Calculated properties

## rhombohedral BeCdZn2S4 (No. 160), (0001) plane strained biaxially by +3%, remaining dimensions unchanged
r2SCAN results
computed smallest direct gap: 2.228 eV

## tetragonal BaMnRhP2 (No. 119)
MACE-MPA-0 (machine-learned potential) results
formation energy per atom: -0.89 eV per atom